Calculated properties

Task: estimate the DFT-PBEsol result for C$_{4}$Cu$_{4}$Lu$_{3}$Y (No. 121).
Answer: energy of mixing from YCuC and LuCuC in the P42/mmc structure 0.966 meV/atom